Computed values

compound & symmetry & case & functional & result & observed \\
\hline
Zr5C2N3 & R-3m & - & PBE & crystal density 6.920 g/cc; mean nearest-neighbour (NN) spacing 2.309 angstrom; unit-cell parameter a 3.287 angstrom; unit-cell parameter c 40.18 angstrom; mean distance between the zirconium site and the 6 closest atoms 2.323 angstrom & - \\
spinel CdIn2O4 & Fd-3m & - & PBEsol & crystal density 6.973 g/cc; mean nearest-neighbour (NN) spacing 2.184 angstrom; unit-cell parameter a 9.180 angstrom; mean distance between the cadmium site and the 4 closest atoms 2.195 angstrom & density = 6.92 g/cm³ (spinel, powder), a = 9.165 Å (spinel) \\
Pb2 Sn2 Ti2 Zr1 & Fmmm & - & PBE & crystal density 8.536 g/cc; mean nearest-neighbour (NN) spacing 2.962 angstrom; unit-cell parameter a 5.883 angstrom; cell parameter along the b axis 9.857 angstrom; unit-cell parameter c 11.26 angstrom; mean distance between the lead site and the 9 closest atoms 3.231 angstrom & - \\
Ba1 O6 Pb1 Sn1 Ti1 & F-43m & uniaxially strained by -2.4% along [001] & PBE & crystal density 7.530 g/cc; mean nearest-neighbour (NN) spacing 2.157 angstrom; minimum first-shell coordination distance d_min of O 1.934 angstrom; maximum first-shell O–neighbour separation r_max 2.100 angstrom; average lateral strain 0.695 % & - \\
MgCdHgS3 & P3m1 & - & PBEsol & crystal density 4.945 g/cc; mean nearest-neighbour (NN) spacing 2.490 angstrom; unit-cell parameter a 4.105 angstrom; unit-cell parameter c 9.975 angstrom; mean distance between the sulfur site and the 4 closest atoms 2.508 angstrom & - \\
Cu1 Ni1 & Cmmm & - & PBE & crystal density 8.891 g/cc; mean nearest-neighbour (NN) spacing 2.461 angstrom; unit-cell parameter a 2.622 angstrom; cell parameter along the b axis 4.166 angstrom; unit-cell parameter c 4.181 angstrom; minimum nearest-neighbour distance for Ni 2.461 angstrom & - \\
B1 F4 In1 S1 & F-43m & - & PBEsol & crystal density 4.448 g/cc; mean nearest-neighbour (NN) spacing 1.839 angstrom; unit-cell parameter a 7.040 angstrom; mean distance between the sulfur site and the 20 closest atoms 2.960 angstrom & - \\
Hf4 Mg1 Pt1 & C2/m & - & r2SCAN & crystal density 12.81 g/cc; mean nearest-neighbour (NN) spacing 2.914 angstrom; unit-cell parameter a 11.63 angstrom; cell parameter along the b axis 3.311 angstrom; unit-cell parameter c 6.515 angstrom; conventional unit cell angle β 105.4 degrees & - \\
lead metastannate (PbSnO3) & P4mm & - & PBEsol & crystal density 9.034 g/cc; mean nearest-neighbour (NN) spacing 2.137 angstrom; unit-cell parameter a 4.078 angstrom; unit-cell parameter c 4.134 angstrom; mean distance between the tin site and the 5 closest atoms 2.045 angstrom & PbSnO3 (phase not stated): density = 8.1 g/cm³ \\
In1 S4 Sb1 & Cmmm & - & PBEsol & crystal density 4.315 g/cc; mean nearest-neighbour (NN) spacing 2.532 angstrom; unit-cell parameter a 8.344 angstrom; cell parameter along the b axis 8.764 angstrom; unit-cell parameter c 3.840 angstrom; mean distance between the sulfur site and the 3 closest atoms 2.564 angstrom & - \\
Nb1 O6 Pb2 Zr1 & Fm-3m & (001) in-plane biaxial strain of +1.6% & PBEsol & crystal density 8.238 g/cc; mean nearest-neighbour (NN) spacing 2.195 angstrom; minimum first-shell coordination distance d_min of Zr 2.069 angstrom; maximum first-shell Zr–neighbour separation r_max 2.125 angstrom; out-of-plane strain normal to (001) -0.951 % & - \\
O6 Pb1 Ti2 Zr1 & I-42m & - & PBEsol & crystal density 7.120 g/cc; mean nearest-neighbour (NN) spacing 2.073 angstrom; unit-cell parameter a 5.377 angstrom; unit-cell parameter c 7.908 angstrom; mean distance between the titanium site and the 6 closest atoms 1.998 angstrom & - \\
Hf1 S1 Te1 & P-3m1 & - & PBE+D3(BJ) & crystal density 7.453 g/cc; mean nearest-neighbour (NN) spacing 2.661 angstrom; unit-cell parameter a 3.657 angstrom; unit-cell parameter c 13.01 angstrom; mean distance between the hafnium site and the 6 closest atoms 2.725 angstrom & - \\
Ge2 Si1 Sn1 & R3m & - & PBE & crystal density 4.700 g/cc; mean nearest-neighbour (NN) spacing 2.490 angstrom & - \\
Hf1 S6 Zr2 & Immm & - & PBEsol & crystal density 5.204 g/cc; mean nearest-neighbour (NN) spacing 2.661 angstrom; unit-cell parameter a 4.376 angstrom; cell parameter along the b axis 6.174 angstrom; unit-cell parameter c 13.07 angstrom; mean distance between the sulfur site and the 4 closest atoms 2.674 angstrom & - \\
Rb1 Se6 Te2 & R-3m & - & r2SCAN & crystal density 4.264 g/cc; mean nearest-neighbour (NN) spacing 2.716 angstrom; unit-cell parameter a 9.545 angstrom; unit-cell parameter c 24.12 angstrom; mean distance between the rubidium site and the 6 closest atoms 3.740 angstrom & - \\